Calculated properties

NiAu3As8 in R-3, Pd substituting for Au, 16.7% Pd
functional: DFT-r2SCAN
DOS within ~0.4 eV of E_F: 0.387 states/eV per atom

Zn3GaO4 in I-42m
functional: r²SCAN+rVV10
DOS within ~0.4 eV of E_F: 0.100 states/eV per atom